First-principles data

Crystal & Space group & Case & Method & d$_{min}$(B-Mo) [angstrom] & d$_{min}$(B-C) [angstrom] & Shortest distance from B to any Mo site of the undistorted host lattice [angstrom] \\
\hline
molybdenum hemicarbide (Mo$_2$C) & Pbcn, #60 & B in an interstitial position (B$_\text{i}$), most stable site, B next to 6 Mo and 2 C & r²SCAN & 2.15 & 2.48 & 2.07 \\